Computed values

Crystal  Symmetry  Method  Remark  Result
Ba2Zr3MoF20  P1  DFT-r2SCAN  -  formation energy -3.85 eV per atom
TiSnO4  Cmmm  derived from a search for surface states (r²SCAN)  the crystal distorts in a learned potential  share of the crystal's semilocal gap that the face keeps 98 %